Computed values

With r²SCAN+rVV10, we obtain for the reaction Al-O-H* + TiCl4 → Al-O-TiCl3* + HCl (next cycle's ligand exchange; following O-H* + AlMe3 → O-AlMe2* + CH4 and then O-AlMe2* + H2O → O-AlMe(OH)* + CH4 and then O-AlMe(OH)* + H2O → O-Al(OH)2* + CH4; the grafted Al is bonded to one O and one OH of the surface) on low-cristobalite SiO<sub>2</sub>(101) carrying 4.9 single (Q³) SiOH groups per 100 Å² (in-plane supercell area of 1.63 nm²) (remark: the starting surface has a lower form) a TS bond length of the new H-Cl bond of 1.57 Å, a TS bond length of the new Ti-O bond of 1.85 Å, a saddle-point distance R(O···H) of the bond broken in the reaction of 1.19 Å, a saddle-point distance R(Ti···Cl) of the bond broken in the reaction of 3.06 Å and a lower bound for the imaginary frequency ν‡ at the saddle point of 417 1/cm.